DFT results

the aqueous cleavage of the Si-N bond of Si(OH)3-NH2 (a cluster model of silicon nitride) by NH2O⁻, 3 further explicit waters, etchant at 1 mol/L, an alternative to the lowest path found, associative path | LC-ωPBE-D3(BJ)/SMD//B3LYP-D4 (remark: this method missed its lab check; ωB97M-V's Si-N barriers are far below those from measured etch rates) | Gibbs energy of activation at 25 °C taken as the largest increase from the reactants or any preceding minimum 61.2 kJ/mol
cubic silicon (Fd-3m), Si PKA, primary knock-on atom with 4 bonds to Si, given 13.1 eV of kinetic energy along [-0.46 -1 -0.53], 60° from head-on with a bonded neighbor, aimed 0.8 Å wide of the Si atom 4.4 Å ahead, one 144-atom simulation at 0 K | r²SCAN molecular dynamics | recoil atom kinetic energy after 37.62 fs 3.10 eV | recoil atom kinetic energy after 55.17 fs 1.54 eV